Simulation summary

| Crystal | Symmetry | System | Functional | Remark | Result |
|---|---|---|---|---|---|
| Aurivillius-phase Ta₂Bi₂SrO₉ | Cmc2₁ | Ir-for-Ta substitution | HSE | the carriers may be the host's own; a charge may not be stable; a further charge may be stable | highest stable charge state 4 e |
| Al4Sb3As | P-43m | interstitial Pt, an ordered alloy | r²SCAN+rVV10 with HSE06 band edges | a lower state may be missing | highest stable charge state 1 e; lowest stable charge state 0.00 e |
| ordered Hf₀.₅Zr₀.₅O₂ | P2₁ | Cd-for-Hf substitution, atomically ordered alloy | r²SCAN with HSE06 band edges | a further charge may be stable | highest stable charge state 0.00 e; lowest stable charge state -2 e |
| zinc-blende ZnS | - | Ir-for-Zn substitution | DD-RSH-CAM | - | highest stable charge state 2 e |
| ordered GeSe₀.₂₅S₀.₇₅ | P1̄ | Sc-for-Ge substitution, atomically ordered alloy, substitution at the 2i Wyckoff site, 3 neighbouring S atoms, average site–S distance 2.44 Å | r²SCAN+rVV10 with HSE06 band edges | a further charge may be stable; this method missed its lab check | highest stable charge state 1 e; lowest stable charge state 0.00 e |
| BiSbTe₃ | P2/m | Ge-for-Bi substitution, atomically ordered alloy | r²SCAN+rVV10 with HSE06 band edges | this method missed its lab check | highest stable charge state 0.00 e; lowest stable charge state -1 e |
| ZrO₂ | P4₂/nmc | La-for-Zr substitution | HSE | not checked against measurements | highest stable charge state 1 e; lowest stable charge state -1 e |
| ordered Ga₀.₈₇₅Al₀.₁₂₅As | F4̄3m | Rh-for-Al substitution, atomically ordered alloy | DD-RSH-CAM | a lower state may be missing | highest stable charge state 1 e |
| rhombohedral TiBaO₃ | R3m | Si-for-O substitution | r²SCAN with HSE06 band edges | a further charge may be stable | highest stable charge state 6 e; lowest stable charge state 0.00 e |
| ordered Mg₀.₅Zn₀.₅Se | P4̄m2 | Ir-for-Mg substitution, atomically ordered alloy | HSE | - | highest stable charge state 2 e; lowest stable charge state -1 e |
| ordered Ga₀.₇₅Al₀.₂₅P | P4̄3m | Na-for-Ga substitution, atomically ordered alloy | r²SCAN with HSE06 band edges | a charge may not be stable | highest stable charge state 1 e |
| As₂Se₃ | C2/m | vanadium-for-As substitution, Wyckoff position 4i, 6-fold coordinated by Se, average bond length 2.68 Å | HSE | a further charge may be stable; this method missed its lab check | highest stable charge state 0.00 e; lowest stable charge state -1 e |
| stibnite Sb2S3 | Pnma | interstitial F | HSE | a lower state may be missing; the guest may have taken a host atom's site; this method missed its lab check | highest stable charge state 5 e |
| α-Ga₂O₃ | - | S-for-O substitution | DD-RSH-CAM | a further charge may be stable | highest stable charge state 6 e; lowest stable charge state 0.00 e |
| luzonite Ga₀.₇₅Al₀.₂₅As | - | Ta-for-Al substitution, atomically ordered alloy | DD-RSH-CAM | a charge may not be stable | highest stable charge state 2 e |